SmTlSe2 (R-3m): theory against experiment

### Lattice constant c
| source | value | notes |
|---|---|---|
| PBEsol | 22.21 Å | calculated |
| measured | 23.1 Å | α-NaFeO2 type |

### Lattice constant a
| source | value | notes |
|---|---|---|
| PBEsol | 4.238 Å | calculated |
| measured | 4.27 Å | α-NaFeO2 type |